Computed values

With SevenNet-0+D3(BJ) (machine-learned potential), we obtain for the (110) surface plane of Cs₃BrI₂ (P4/mmm) (12.5-Å-thick slab) a surface energy of 0.2 J/m2. With PBEsol, we obtain for the (101̄0) surface plane of Al₂Ru₄NbTi (R3̄m) (6.2-Å-thick slab) a surface energy of 3.0 J/m2. With SevenNet-0+D3(BJ) (machine-learned potential), we obtain for the (101) surface plane of In₂Ba₃O₆ (I4/mmm) (4.1-Å-thick slab) a surface energy of 0.8 J/m2. With r²SCAN, we obtain for the (112̄0) surface plane of ZnHgSeTe (R3m) (8.6-Å-thick slab) (remark: doubtful: it includes the strain energy of another functional's geometry) a surface energy of 0.2 J/m2. Calculations on the (11-20) surface of BeSiP2 (R3m) (9.0 Å film) with PET-OMat-S (machine-learned potential) yield a surface energy of 0.9 J/m2. Calculations on the (311) surface of Mg (Fm-3m) (6.8 Å film) with EAM (force field) yield a surface energy of 0.4 J/m2. Experiment gives Mg (P63/mmc) a mean surface energy of 0.79 J/m². Calculations on the (110) surface of AgPdAl2 (Fm-3m) (11.1 Å film) with LDA (remark: doubtful: it includes the strain energy of another functional's geometry) yield a surface energy of 1.2 J/m2. Calculations on the (001) surface plane of alpha-zirconium monosilicide (5.3-Å-thick slab) with PET-MAD-S 1.6 (machine-learned potential) yield a surface energy of 2.3 J/m2. With PBE, we obtain for the (110) surface plane of gallium(III) arsenide (18.3-Å-thick slab) a surface energy of 0.6 J/m2. As measured, it has a surface energy of 0.73 J/m² (single crystal, (110) face, indentation bend fracture). Calculations on the (112̄0) surface plane of SnGe₄SeTe₄ (R3m) (8.4-Å-thick slab) with TPSS (remark: doubtful: it includes the strain energy of another functional's geometry) yield a surface energy of 0.2 J/m2. With LDA, we obtain for the (112̄0) surface plane of copper gallium disulfide (P3m1) (7.5-Å-thick slab) (remark: doubtful: it includes the strain energy of another functional's geometry) a surface energy of 0.5 J/m2. Calculations on the (112̄0) surface plane of InZr₂C MAX phase (P6₃/mmc) (8.3-Å-thick slab) with PBEsol yield a surface energy of 2.2 J/m2. With PET-OMAD-S (machine-learned potential), we obtain for the (112̄0) surface plane of GaInSb₂ (P3m1) (8.9-Å-thick slab) a surface energy of 0.4 J/m2. With MEAM (force field), we obtain for the (110) surface plane of CuPt (P4mm) (7.7-Å-thick slab) a surface energy of 1.9 J/m2. Calculations on the (111) surface plane of MgLa₃ (Pm3̄m) (8.7-Å-thick slab) with PBE (remark: doubtful: it includes the strain energy of another functional's geometry) yield a surface energy of 0.7 J/m2. Calculations on the (101̄0) surface plane of MoTiN₂ (P3̄m1) (9.8-Å-thick slab) with PBE (remark: doubtful: it includes the strain energy of another functional's geometry) yield a surface energy of 2.0 J/m2. Calculations on the (101̄0) surface plane of AlSc₂N₃ (P3̄m1) (5.3-Å-thick slab) with PBEsol yield a surface energy of 2.7 J/m2. With r²SCAN+rVV10, we obtain for the (110) surface plane of GeSiO₄ (I4₁md) (8.6-Å-thick slab) a surface energy of 1.5 J/m2. Calculations on the (010) surface plane of PtCoFe₂ (Immm) (6.4-Å-thick slab) with PET-OMat-S (machine-learned potential) yield a surface energy of 1.9 J/m2. With PBE, we obtain for the (101̄0) surface plane of sudburyite (palladium monoantimonide) (P6₃/mmc) (14.3-Å-thick slab) a surface energy of 0.6 J/m2. With PBE, we obtain for the (0001) surface plane of hexagonal germanium oxide (5.8-Å-thick slab) a surface energy of 1.5 J/m2. Calculations on the (100) surface plane of zirconium oxide (Pca2₁) (10.5-Å-thick slab) with PBE (remark: doubtful: it includes the strain energy of another functional's geometry) yield a surface energy of 1.1 J/m2. When ZrO2 (phase not stated) is measured, the mean surface energy is 0.6 J/m². With PBE, we obtain for the (112̄0) surface plane of AlWN₂ (P3m1) (4.5-Å-thick slab) a surface energy of 1.5 J/m2. With PW91, we obtain for the (001) surface of tetragonal WSi2 (I4/mmm) (11.8 Å film) (remark: doubtful: it includes the strain energy of another functional's geometry) a surface energy of 2.4 J/m2. Calculations on the (112̄0) surface plane of AlGaNP (P3m1) (5.3-Å-thick slab) with LDA (remark: doubtful: it includes the strain energy of another functional's geometry) yield a surface energy of 0.9 J/m2. With rev-vdW-DF2, we obtain for the (010) surface of SnGeSb2Se2Te3 (Cm) (8.9 Å film) (remark: doubtful: it includes the strain energy of another functional's geometry) a surface energy of 0.3 J/m2. With r²SCAN+D3(BJ), we obtain for the (11-20) surface of Mg2SSe (P3m1) (12.5 Å film) (remark: doubtful: it includes the strain energy of another functional's geometry) a surface energy of 0.7 J/m2. Calculations on the (110) surface plane of SnPb₄Se₅ (I4/mmm) (6.1-Å-thick slab) with PET-OMat-S (machine-learned potential) yield a surface energy of 0.1 J/m2. With PET-OMAD-S+D3(BJ) (machine-learned potential), we obtain for the (010) surface plane of ZnMg₃O₄ (C2/m) (6.0-Å-thick slab) a surface energy of 2.6 J/m2. With r²SCAN, we obtain for the (001) surface plane of Al₁₂Ta (Im3̄) (11.5-Å-thick slab) (remark: doubtful: it includes the strain energy of another functional's geometry) a surface energy of 1.1 J/m2. With PET-OMat-S (machine-learned potential), we obtain for the (110) surface plane of NiRuGe₂ (P4/mmm) (8.5-Å-thick slab) a surface energy of 0.7 J/m2. Calculations on the (001) surface plane of rutile magnesium difluoride (P4₂/mnm) (13.7-Å-thick slab) with rVV10 (remark: doubtful: it includes the strain energy of another functional's geometry) yield a surface energy of 1.2 J/m2.